Calculations on the MoI2 + H → MoI + HI reaction with all species adsorbed on Mo(110) with RPBE//rev-vdW-DF2 (remark: this method puts whole depositions too far uphill; a bond is so stretched that an adsorbate may be little more than its pieces) yield a reaction energy (each species adsorbed separately) of 2.27 eV.
With rev-vdW-DF2, we obtain for the elementary step RuOF* → RuF* + O* on O-covered Ru(0001) with 3.9 preadsorbed O atoms per nm² (1.02 nm² cell) (remark: this method puts whole depositions too far uphill) a reaction energy (each species adsorbed separately) of -0.23 eV.
Calculations on the reaction O-H* + GaCl3 → O-GaCl2* + HCl on amorphous SiO2 surface with an OH density of 4.1 nm⁻² (1.45 nm² cell) with ωB97M-V//r²SCAN+rVV10 (remark: not checked against measurements; one patch of a glass that a learned potential made; the reference surface relaxed to a lower form; the slab has a lower form) yield a reaction energy (from the separated reactants to the adsorbed products) of -0.49 eV, a reaction energy (from the separated reactants to the separated products) of -0.19 eV and a desorption energy of the gaseous product of 0.30 eV.
Calculations on the reaction CF2* → CF* + F* on Ir(211) with optB88-vdW//rev-vdW-DF2 (remark: not checked against measurements) yield a reaction energy (each species adsorbed separately) of -0.59 eV.
Calculations on the surface reaction CHCCHC_ads → CCHC_ads + CH_ads over Rh(111) with optB88-vdW//rev-vdW-DF2 (remark: not checked against measurements) yield a reaction energy (each species adsorbed separately) of 0.11 eV.
With optB88-vdW//rev-vdW-DF2, we obtain for the reaction Al(CH3CH(CH2)CH3)F* → Al(CH3CH(CH2)CH3)* + F* on Al-terminated Al3Ta(110) (remark: this method puts whole depositions too far uphill) a reaction energy (each species adsorbed separately) of 0.66 eV.
Calculations on the dissociation of adsorbed NO into adsorbed N and adsorbed O on the Si-terminated (111) surface of C54 TiSi2 with r²SCAN+rVV10//rev-vdW-DF2 (remark: not checked against measurements) yield a reaction energy (each species adsorbed separately) of -3.26 eV.
With rev-vdW-DF2//r²SCAN+rVV10, we obtain for the reaction O-H* + AlMe2(OiPr) → O-AlMe(OiPr)* + CH4 (AlMe2(OiPr) = isopropoxodimethylaluminium) on Cu2O(100) with 5.6 bridging OH per nm² (a model of copper's native oxide) (1.43 nm² cell) (remark: not checked against measurements) a reaction energy (from the separated reactants to the adsorbed products) of -2.21 eV, a reaction energy (from the separated reactants to the separated products) of -2.01 eV, a reaction energy (from the separated reactants to the separated products, with the surface annealed) of -2.29 eV and a desorption energy of the gaseous product of 0.20 eV.
With r²SCAN+rVV10//rev-vdW-DF2, we obtain for the O-transfer step from adsorbed WO2Cl to the W(110) surface, WO2Cl* → WOCl* + O* (remark: this method puts whole depositions too far uphill) a reaction energy (each species adsorbed separately) of -0.94 eV.
With optB88-vdW//r²SCAN+rVV10, we obtain for the reaction AlMe3 → AlMe2* + Me* (AlMe3 = trimethylaluminium) on clean copper (111) surface (0.88 nm² cell) (remark: not checked against measurements) a reaction energy (from the separated reactants to the adsorbed products) of -0.69 eV.
With r²SCAN+rVV10//rev-vdW-DF2, we obtain for the reaction Ni(dmap)* + H* → Ni* + Hdmap* on Ni/Si-terminated NiSi(111) (Hdmap: 1-dimethylamino-2-propanol, dmap: 1-dimethylamino-2-propoxide) (remark: this method puts whole depositions too far uphill) a reaction energy (each species adsorbed separately) of 1.99 eV.
With RPBE//rev-vdW-DF2, we obtain for the reaction NH* + O* → OH* + N* on Si-terminated CoSi2(111) (remark: not checked against measurements; the surface itself rearranges) a reaction energy (each species adsorbed separately) of 0.54 eV.
Calculations on the reaction AlH2(EtCp)* → AlH2* + (EtCp)* on Al-terminated RuAl(100) with optB88-vdW//rev-vdW-DF2 (remark: this method puts whole depositions too far uphill) yield a reaction energy (each species adsorbed separately) of 0.20 eV.
Calculations on the reaction SiF2CH3* → CH3* + SiF2* on Si-terminated NiSi2(111) with r²SCAN+rVV10//rev-vdW-DF2 (remark: not checked against measurements) yield a reaction energy (each species adsorbed separately) of 0.26 eV.
With r²SCAN+rVV10, we obtain for the reaction Ge2H5* → GeH* + GeH4(g) (elimination from an adsorbed fragment; the group's GeH3 leaves with one of its own H atoms) at two bonded surface atoms (Ge-Ge2H5 and Ge-H) on otherwise H-terminated Si(110) (1.25 nm² cell) (remark: not checked against measurements) a reaction energy (to the separated products) of 1.62 eV.
With RPBE//rev-vdW-DF2, we obtain for CH3NH* → CH3* + NH* on Co/Si-terminated CoSi(100) (remark: not checked against measurements) a reaction energy (each species adsorbed separately) of 0.32 eV.
With optB88-vdW//r²SCAN+rVV10, we obtain for the reaction MoCp2H2 → MoH2(C5H5)* + C5H5* (MoCp2H2 = bis(cyclopentadienyl)dihydridomolybdenum) at a full inhibitor layer of bis(dimethylamino)dimethylsilane (bound by SiMe2(NMe2)2 → SiC4H12N* + C2H6N*; 1.1 per nm²), less one molecule per cell, on bare TiN(100) (1.78 nm² cell) (remark: not checked against measurements) a reaction energy (from the separated reactants to the adsorbed products) of -2.26 eV.
Calculations on the reaction Cl* + PH2(tBu) → PH(tBu)* + HCl (PH2(tBu) = (tert-butyl)phosphine) on Si(100)-(2×1) with Cl-Si-Si-Cl surface dimers (one Cl per dimer atom) (1.18 nm² cell) with optB88-vdW//r²SCAN+rVV10 (remark: not checked against measurements) yield a reaction energy (from the separated reactants to the adsorbed products) of 0.15 eV, a reaction energy (from the separated reactants to the separated products) of 0.41 eV and a desorption energy of the gaseous product of 0.26 eV.